Simulation summary

reaction Rh(cod)(Cp)* + O* → Rh(Cp)* + cyclo[CH(O)CH2CH2CHCHCH2CH2CH]* on Rh(111), cod: 1,5-cyclooctadiene
functional: optB88-vdW//rev-vdW-DF2
remark: the same calculation in rev-vdW-DF2 missed its lab check; the path may rise further; only an estimate, as no saddle converged
activation barrier with respect to the separately adsorbed reactants: 1.11 eV